Computed values

rev-vdW-DF2 predicts that decomposition of adsorbed Si(CH₃)₃(OH) to adsorbed Si(CH₃)₂(OH) and adsorbed CH₃ on the Ru(0001) surface (remark: this method missed its lab check) has an activation barrier from the adsorbed reactant of 0.80 eV and an energy of the transition state relative to the gas-phase reactant of -0.10 eV.